Within r2SCAN+rVV10, a (001)-oriented surface of triclinic indium vanadate (InVO4) (space group #2) is found to have a surface energy of 0.80 J/m2.